formula	symmetry	theory	shortest V nearest-neighbor distance [Å]
HfO4V	P21/c, #14	DFT-PBEsol	1.906
vanadium dioxide(B)	C2/m, #12	DFT-PBEsol	1.703
V2O5 (vanadium pentoxide)	C2/m, #12	PBE+D3(BJ)	1.790